First-principles data

crystal & symmetry & system & method & remark & result \\
\hline
CaAgCuSi2 & - & (100) film, about 8 Å thick, with Cd for the outermost Ag & DFT (r2SCAN) & - & DOS near E$_{F}$ (about ±0.2 eV) 0.323 states/eV per atom \\
indium gallium antimonide In$_{2}$Ga$_{5}$Sb$_{7}$ & Cm, #8 & $\mathrm{Si_{Sb}}$ center (site 3 of 7), 1 in 21 & DFT (r2SCAN) & doubtful & substitutional energy 0.85 eV \\
Ru8Si9Ge3 & C2 & - & DFT (r2SCAN) & - & density ρ 7.486 g cm⁻³; average nearest-neighbor distance ⟨d$_{NN}$⟩ 2.358 Å; a-axis lattice constant 7.991 Å; cell parameter along the b axis 7.889 Å; unit cell dimension c 9.002 Å; lattice angle β of the conventional cell 90.24 ° \\
Ba2SnBiO6 & Fm-3m & neutral Ba vacancy, 40-atom cell, from the pure elements & DFT-PBEsol & - & ΔE$_{f}$ 6.47 eV \\
CdIn$_{2}$SnAsP$_{3}$ & Cm, #8 & - & PET-OMat-S (machine-learned potential) & - & cell volume per atom 27.1 A^3/atom \\
Au$_{3}$SbBi$_{2}$(100) slab & Cmcm, #63 & 20.4 Å film & BEEF-vdW & - & work function 4.44 eV \\
Al7P3As4 & P1 & neutral As-on-P antisite (site 3 of 3), 28-atom cell & DFT (r2SCAN) & - & computed largest gap near E$_{F}$ 1.724 eV; computed HOMO-LUMO gap 1.724 eV \\
intermetallic Pd$_{4}$Pt$_{4}$In & I4/mmm, #139 & - & DFT (r2SCAN) & - & heat of formation -0.25 eV/atom \\
intermetallic VNi$_{2}$Al(110) slab & P4/mmm, #123 & 7.5 Å film & DFT (r2SCAN) & doubtful: the cells may be in different spin or electronic states, so their differences needn't come from the stated change & DOS near E$_{F}$ (about ±0.2 eV) 0.762 states/eV per atom \\
Sn5Ge5Si2 & Cm & neutral Si vacancy (site 2 of 2), 36-atom cell, from the pure elements & optB88-vdW & doubtful: it includes the strain energy of another functional's geometry & ΔE$_{f}$ 0.17 eV \\
Sc$_{4}$As$_{3}$Te & Cmmm, #65 & $\mathrm{P_{Te}}$ center, 1 in 4 & rev-vdW-DF2 & - & DOS near E$_{F}$ (about ±0.4 eV) 0.261 states/eV per atom \\
yttrium scandium selenide YScSe$_{2}$ & R3m, #160 & - & PET-OMat-S (machine-learned potential) & without LO-TO splitting & highest optical phonon frequency at Γ 232 cm⁻¹ \\